Computed values

Within hybrid DFT (HSE06), CuTl$_2$PSe$_2$ (I$\bar{4}$m2) is found to have a volume of 26.3 Å3/atom.
Within DFT-PBEsol, LuAsO$_4$ (I4$_1$/a) (lattice parameters set to LuVO$_4$ values) is found to have an ε(0) of 13.4.
AgMgBi (F-43m) (at 3 GPa) was studied in HSE03, where its volume equals 23.8 Å3/atom.
Within AM05, Li$_2$LaAlTe$_4$ (P2/m) is found to have a volume of 27.5 Å3/atom.